Calculated properties

Within rev-vdW-DF2, Rh(cod)Cp adsorbed on Rh(111) precovered with 5.7 NH per nm² (1.57 nm² cell, cod: 1,5-cyclooctadiene) is found to have a longest Rh-C bond length within the adsorbate of 2.29 Å and a longest C-C bond length within the adsorbate of 1.54 Å.
Rh(acac) adsorbed on Al/Rh-terminated RhAl(110) (acac: acetylacetonate) was studied in rev-vdW-DF2, where its longest Rh-C bond length within the adsorbate equals 2.25 Å.